DFT results

When SiH$_3$N(CH$_3$)$_2$_ad → N(CH$_3$)$_2$_ad + SiH$_3$_ad on Cl-precovered TaSi$_2$(10$\bar{1}$2) (Si-term., 7.9 Cl_ad/nm²) (lateral cell area: 1.53 nm²) is calculated with optB88-vdW//rev-vdW-DF2 (remark: the same calculation in rev-vdW-DF2 missed its lab check on clean surfaces' barriers; the layer has a lower arrangement that the search missed; the surface itself rearranges; the layer rearranges into a higher form than its reference, and a lower one may exist; may include a further rebuilding of the surface; any barrier to entering the layer is left out), the apparent activation barrier, referenced to the gas-phase reactant is 0.06 eV.
We ran optB88-vdW//rev-vdW-DF2 on the reaction SiH3N(CH3)2* → N(CH3)2* + SiH3* on Co/Si-terminated CoSi(100) precovered with 3.4 N(CH3)2 per nm² (lateral cell area: 1.17 nm²) (remark: the same calculation in rev-vdW-DF2 missed its lab check on clean surfaces' barriers; the barrier may be too high, as the path starts above the reactants' lowest state) and found that its apparent activation barrier, referenced to the gas-phase reactant is 0.37 eV and its ΔΔE_TS (covered − clean, each vs. gas phase) is 1.31 eV.
We ran r²SCAN+rVV10//rev-vdW-DF2 on the reaction AlH3(N(CH3)3)* → AlH2(N(CH3)3)* + H* on Al/Sc-terminated Al3Sc(111) precovered with 5.2 I per nm² (lateral cell area: 1.16 nm²) (remark: the same calculation in rev-vdW-DF2 missed its lab check on clean surfaces' barriers) and found that its apparent activation barrier, referenced to the gas-phase reactant is -1.11 eV.
We ran r²SCAN+rVV10//rev-vdW-DF2 on Co(CO)$_3$(NO)* dissociation to Co(CO)$_2$(NO)* + CO* on Co-precovered CoAl(110) (Al/Co termination, 17.6 Co adatoms nm⁻²) (lateral cell area: 0.91 nm²) (remark: the same calculation in rev-vdW-DF2 missed its lab check on clean surfaces' barriers; the energy of spin polarization is rev-vdW-DF2's; only an estimate, as no saddle converged; the slab's lower magnetic state isn't used; further bonds break past the saddle) and found that its apparent activation barrier, referenced to the gas-phase reactant is -5.28 eV.
We ran optB88-vdW//rev-vdW-DF2 on the conversion of surface-bound HCOOH to surface-bound CHOH and one O adatom on Ir(211) with acac preadsorbed at an areal density of 1.6 nm⁻² (1.82 nm² cell, acac: acetylacetonate) (remark: the same calculation in rev-vdW-DF2 missed its lab check on clean surfaces' barriers; the layer has a lower arrangement that the search missed; counts from the reactant's rearranged layer; the top may be too high, as its layer is in a higher form than the reactant's; the search may have missed a lower arrangement of the layer; any barrier to entering the layer is left out) and found that its apparent activation barrier, referenced to the gas-phase reactant is -0.32 eV.
We ran rev-vdW-DF2 on the elementary step AlH(CH$_3$)$_2$* → AlH(CH$_3$)* + CH$_3$* on IrAl(110) (Al/Ir termination) precovered with 7.8 CH$_3$ per nm² (lateral cell area: 1.02 nm²) (remark: this method missed its lab check on clean surfaces' barriers; the saddle has no imaginary mode on a rigid slab; the surface itself rearranges; the layer rearranges into a higher form than its reference, and a lower one may exist; any barrier to entering the layer is left out) and found that its apparent activation barrier, referenced to the gas-phase reactant is 1.16 eV.
We ran r²SCAN+rVV10//rev-vdW-DF2 on the reaction CH3CH2OH* → CH2CH2OH* + H* on Mo(110) precovered with 1.7 C6H6 per nm² (1.75 nm² cell) (remark: the same calculation in rev-vdW-DF2 missed its lab check on clean surfaces' barriers; any barrier to entering the layer is left out) and found that its apparent activation barrier, referenced to the gas-phase reactant is -0.16 eV.
When the reaction Ru(CH3)Cp(CO)2* → Ru(CH2)Cp(CO)2* + H* on Ru(0001) precovered with 10.1 O per nm² (1.59 nm² cell) is calculated with RPBE//rev-vdW-DF2 (remark: any barrier to entering the layer is left out), the apparent activation barrier, referenced to the gas-phase reactant is 1.90 eV.
When the splitting of surface-bound Rh(CH$_2$CHCH$_2$)(CO)$_2$ into surface-bound Rh(CH$_2$CHCH)(CO)$_2$ and H on the Al/Rh-terminated (110) face of RhAl already carrying 2.0 CH$_3$CH(CH$_2$)CH$_3$ adsorbates per square nanometer (lateral cell area: 1.01 nm²) is calculated with rev-vdW-DF2 (remark: this method missed its lab check on clean surfaces' barriers; the barrier may be too high, as the path starts above the reactants' lowest state), the apparent activation barrier, referenced to the gas-phase reactant is -2.11 eV and the ΔΔE_TS (covered − clean, each vs. gas phase) is -0.25 eV.
When RuCl2(CO)3* → RuCl2(CO)2* + CO* on Si-precovered (14.4 nm⁻²) Ru/Si-terminated CsCl-type RuSi(110) (supercell area of 0.97 nm²) is calculated with r²SCAN+rVV10//rev-vdW-DF2 (remark: the same calculation in rev-vdW-DF2 missed its lab check on clean surfaces' barriers; the barrier may be too high, as the path starts above the reactants' lowest state; only an estimate, as no saddle converged), the apparent activation barrier, referenced to the gas-phase reactant is -1.49 eV and the ΔΔE_TS (covered − clean, each vs. gas phase) is 1.41 eV.
When Al(CH$_3$)$_2$Cl(ads) → Al(CH$_3$)Cl(ads) + CH$_3$(ads) on the Al-terminated (100) surface of RuAl at a CH$_3$ precoverage of 6.5 nm⁻² (lateral cell area: 1.07 nm²) is calculated with RPBE//rev-vdW-DF2 (remark: the saddle has no imaginary mode on a rigid slab; the layer rearranges into a higher form than its reference, and a lower one may exist), the apparent activation barrier, referenced to the gas-phase reactant is 2.92 eV.
When the decomposition of SiHCl$_3$* to SiHCl$_2$* + Cl* on the Ni/Si termination of NiSi(111) in the presence of preadsorbed nickel (7.8 atoms/nm²) (lateral cell area: 1.16 nm²) is calculated with RPBE//rev-vdW-DF2 (remark: only an estimate, as no saddle converged), the apparent activation barrier, referenced to the gas-phase reactant is -0.37 eV.
When the elementary step SiH$_3$CH$_3$* → SiH$_2$CH$_3$* + H* on NbSi$_2$(10$\bar{1}$2) (Si termination) with N(CH$_3$)$_2$ pre-adsorbed at 3.9 per nm² (lateral cell area: 1.53 nm²) is calculated with r²SCAN+rVV10//rev-vdW-DF2 (remark: the same calculation in rev-vdW-DF2 missed its lab check on clean surfaces' barriers; the layer rearranges into a higher form than its reference, and a lower one may exist; any barrier to entering the layer is left out), the apparent activation barrier, referenced to the gas-phase reactant is -0.12 eV.
When the reaction AlH3(N(CH3)3)* → AlH3* + N(CH3)3* on Rh(111) precovered with 1.3 hfac per nm² (1.57 nm² cell, hfac: hexafluoroacetylacetonate) is calculated with optB88-vdW//rev-vdW-DF2 (remark: the same calculation in rev-vdW-DF2 missed its lab check on clean surfaces' barriers; only an estimate, as no saddle converged), the apparent activation barrier, referenced to the gas-phase reactant is -1.77 eV.
We ran r²SCAN+rVV10//rev-vdW-DF2 on the reaction Rh(CH2CHCH2)(CO)2* → Rh(CH2CHCH2)(CO)* + CO* on Si-terminated MnP-type RhSi(011) (axes b < a < c) precovered with 7.6 I per nm² (lateral cell area: 1.58 nm²) (remark: the same calculation in rev-vdW-DF2 missed its lab check on clean surfaces' barriers) and found that its apparent activation barrier, referenced to the gas-phase reactant is 0.48 eV.
We ran rev-vdW-DF2 on the reaction Co(tmeda)Cl2* → CoCl2* + tmeda* on Si-terminated CoSi2(111) precovered with 8.1 H per nm² (1.49 nm² cell, tmeda: tetramethylethylenediamine) (remark: this method missed its lab check on clean surfaces' barriers; the layer has a lower arrangement that the search missed) and found that its apparent activation barrier, referenced to the gas-phase reactant is -1.78 eV.
When the elementary step MoF$_6$* → MoF$_5$* + F* on the Si termination of tetragonal MoSi$_2$(112) at 19.4 nm⁻² Mo precoverage (lateral cell area: 1.24 nm²) is calculated with rev-vdW-DF2 (remark: this method missed its lab check on clean surfaces' barriers; further bonds break past the saddle), the apparent activation barrier, referenced to the gas-phase reactant is -5.41 eV.
We ran RPBE//rev-vdW-DF2 on the reaction Pt(CH3)3(Cp)* → Pt(CH3)2(Cp)* + CH3* on Si-terminated PtSi(011) (axes b < a < c) precovered with 5.7 I per nm² (lateral cell area: 1.58 nm²) (remark: the surface itself rearranges) and found that its apparent activation barrier, referenced to the gas-phase reactant is 2.46 eV.
When the reaction AlH(CH3)2* → Al(CH3)2* + H* on Al-terminated θ-CuAl2(001) precovered with 2.2 hfac per nm² (1.83 nm² cell, hfac: hexafluoroacetylacetonate) is calculated with optB88-vdW//rev-vdW-DF2 (remark: the same calculation in rev-vdW-DF2 missed its lab check on clean surfaces' barriers; the layer has a lower arrangement that the search missed; counts from the reactant's rearranged layer; the search may have missed a lower arrangement of the layer), the apparent activation barrier, referenced to the gas-phase reactant is -0.97 eV.
When the reaction SiH3CH3* → SiH2CH3* + H* on Si-terminated IrSi(011) (axes b < a < c) precovered with 4.4 PF3 per nm² (lateral cell area: 1.57 nm²) is calculated with r²SCAN+rVV10//rev-vdW-DF2 (remark: the same calculation in rev-vdW-DF2 missed its lab check on clean surfaces' barriers; any barrier to entering the layer is left out), the apparent activation barrier, referenced to the gas-phase reactant is -0.23 eV.
We ran RPBE//rev-vdW-DF2 on H loss from SiHCl$_3$* to form SiCl$_3$* and H* on the Si-terminated (112) facet of tetragonal-phase WSi$_2$ already carrying 14.5 Si adatoms per nm² (lateral cell area: 1.24 nm²) (remark: the search may have missed a lower arrangement of the layer) and found that its apparent activation barrier, referenced to the gas-phase reactant is 0.83 eV and its ΔΔE_TS (covered − clean, each vs. gas phase) is -0.04 eV.
When the reaction SiH3CH3* → SiH2CH3* + H* on Si-terminated C54-TiSi2(111) precovered with 3.9 (Cp) per nm² (lateral cell area: 1.82 nm²) is calculated with RPBE//rev-vdW-DF2 (remark: the layer has a lower arrangement that the search missed), the apparent activation barrier, referenced to the gas-phase reactant is 1.97 eV.
We ran rev-vdW-DF2 on Ni(CH$_2$CHCH$_2$)$_2$* scission to Ni(CH$_2$CHCH$_2$)(CH$_2$CHCH)* + H* over Ni-terminated δ-phase Ni$_2$Si (100) (lattice axes b < a < c) carrying 2.9 preadsorbed N(CH$_3$)$_2$ per nm² (lateral cell area: 1.05 nm²) (remark: this method missed its lab check on clean surfaces' barriers; the layer rearranges into a higher form than its reference, and a lower one may exist) and found that its apparent activation barrier, referenced to the gas-phase reactant is -0.71 eV.
When the reaction TiCpCl3* → TiCl3* + (Cp)* on Al-terminated γ-TiAl(110) precovered with 7.3 Cl per nm² (lateral cell area: 1.37 nm²) is calculated with RPBE//rev-vdW-DF2 (remark: the surface itself rearranges; the program warned about an electronic state; counts from the reactant's rearranged layer; the search may have missed a lower arrangement of the layer; may include a further rebuilding of the surface; the layer is metastable; a lower path may have been missed; only an estimate, as no saddle converged), the apparent activation barrier, referenced to the gas-phase reactant is 3.11 eV.